Simulation summary

| formula | symmetry | system | functional | remark | result |
|---|---|---|---|---|---|
| Zr on Hf's site in free-standing monolayer 1T-HfS2 | - | - | r²SCAN+rVV10 | not checked against measurements | formation energy when neutral (from hcp Zr and hcp Hf) 0.03 eV |
| excess Cu atom in non-crystalline La2Hf2O7 | - | defect charge 0, energetically preferred site of each cell, arithmetic mean over cells | r²SCAN+rVV10 on r²SCAN geometries | not checked against measurements; a learned potential made the glass; charge or spin leaves the guest in some cells | solution energy (against bulk Cu) 2.22 eV; solution energy (against a free Cu atom) -1.91 eV |
| amorphous-phase Ga2O3 | - | Ga atom (bonded to 6 O; to 5 O without the defect; 3.87 Å from the defect) at an O vacancy holding two H (charge +2; as one H on metal and a hydroxyl; the missing O was bonded to 3 Ga; nearest metals Ga at 1.8 Å, Ga at 1.9 Å, Ga at 2.2 Å, Ga at 2.8 Å and Ga at 2.9 Å) | r2SCAN meta-GGA | such values missed their lab check; a learned potential made the glass | quadrupole coupling C_Q of ⁷¹Ga 23.2 MHz; field-gradient asymmetry η 0.57 |
| N replacing O, plus added F, near the interface of an amorphous Al2O3 layer on amorphous InGaZnO4 | - | 2.5 Å from interface 1 on the amorphous InGaZnO4 side | HSE06 hybrid DFT | one site in one model; includes a wider rearrangement of the stack; an unsure charge correction; not checked against measurements | binding energy (positive if bound) relative to a free F atom (charge -1 before and after) 2.97 eV; binding energy (positive if bound) relative to a free F atom (Fermi level at the CBM of amorphous InGaZnO4) 4.09 eV |
| IGZO (ZnInGaO4) | R3m, #160 | Al-on-Zn substitution (Al_{Zn}), μi = μi(pure element) for every species | r²SCAN with HSE06 band edges | not checked against measurements | formation energy with Fermi level in mid gap -4.90 eV; most stable charge with Fermi level in mid gap 1 e |
| Cu2O(100) with bridging OH at an areal density of 5.6/nm², standing in for copper's native oxide | - | reaction HfCl4 → HfCl3* + Cl* (with one of the surface's OH pulled off it and onto the Hf), 1.43 nm² surface unit cell | r²SCAN+rVV10 | - | length of the new Hf-O bond in the product 1.91 Å; length of the new Cl-Cu bond in the product 2.17 Å |
| interstitial F in a stack of orthorhombic Hf0.5Zr0.5O2 between TiN(111) electrodes with 5.6 more O per nm² | - | N = 6.3×10¹³ cm⁻², 2.4 Å from the electrode's outermost plane at interface 1 | r2SCAN meta-GGA | one site in one model; not checked against measurements | formation energy at the electrode's Fermi level (against F2 molecules) -3.70 eV |
| adsorbate-free Ru (0001) facet | - | surface Ru atom (bonded to 9 Ru, and to Cl of the adsorbate; level with the adsorbate-free surface's top heavy atom; one of 3 alike) beside reacted BCl3 (split into BCl2 (on Ru) and Cl (on Ru)), adsorbate coverage of 0.99 per nm² | r²SCAN on r²SCAN+rVV10 geometries | other products may be lower | Bader charge of Ru (ground state) 0.08 e; Bader charge of Ru (with the core hole, counting its charge) -0.20 e |
| wurtzite cadmium monosulfide | P63mc, #186 | Ge-on-S substitution (Ge_{S}), μi = μi(pure element) for every species | HSE06 hybrid DFT | not checked against measurements | formation energy with Fermi level at valence band top (charge -1) 5.95 eV |
| MgO:Be (rock salt, 4 Be_Mg in 16 f.u.) | - | single quasirandom P1 structure, (111) thin film at a biaxial misfit strain of -2%, pseudocubic lattice parameters a ≤ b ≤ c | DFT-LDA | not checked against measurements; for one orientation of the dopants; includes local shifts around the defects | mean polar displacement of Mg along a 0.027 Å; mean polar displacement of Mg along b 0.038 Å; mean polar displacement of Mg along c 0.016 Å; ionic polarization from formal charges 35.1 μC/cm² |
| amorphous oxide with a metal composition of In:Ga:Zn = 2:2:1 | - | no defects | LAK on r²SCAN geometries | such values missed their lab check; a learned potential made the glass | mean size of the quadrupole coupling C_Q of ⁶⁷Zn (highest of 8 quenched samples) 25.0 MHz; scatter (1σ) of the mean size of the quadrupole coupling C_Q of ⁶⁷Zn (over 8 quenched samples) 2.4 MHz; mean size of the quadrupole coupling C_Q of ⁷¹Ga (mean over 8 quenched samples) 16.2 MHz; mean size of the quadrupole coupling C_Q of ⁷¹Ga (lowest of 8 quenched samples) 15.0 MHz; mean size of the quadrupole coupling C_Q of ⁷¹Ga (highest of 8 quenched samples) 17.1 MHz; scatter (1σ) of the mean size of the quadrupole coupling C_Q of ⁷¹Ga (over 8 quenched samples) 0.7 MHz |
| HfO2 | Pca21 | interstitial Al | r²SCAN with HSE06 band edges | a lower state may be missing; a further charge may be stable | highest stable charge 3 e; lowest stable charge -1 e |